Calculated properties

tetragonal hafnium tantalum niobium nitride (HfTa2Nb2N5) in I4mm, no. 107, -1.6% equibiaxial strain in (001)
functional: PBEsol
remark: doubtful
mean density of states in a window of roughly ±0.2 eV centred on EF: 0.327 states/eV per atom
energy difference ΔE with respect to the unstrained lattice: 15.30 meV/atom

hexagonal Ga2SeS in P-6m2, no. 187, ordered, space group P-6m2, 0% unlike pairs
functional: PET-OMat-S+D3(BJ) (machine-learned potential)
energy difference ΔE with respect to the P-6m2 arrangement having 33% dissimilar-atom pairs: -0.268 meV/atom

hexagonal nickel germanide (NiGe) in P6_3/mmc, no. 194
functional: PBEsol
longitudinal sound velocity vl (polycrystalline): 5.350 km/s
transverse sound velocity vt of the polycrystalline aggregate: 2.583 km/s
θD^el: 362.1 K

fcc niobium metal
functional: r2SCAN
mean density of states in a window of roughly ±0.2 eV centred on EF: 1.347 states/eV per atom
mean carrier speed at the Fermi energy: 5.260 10⁵ m/s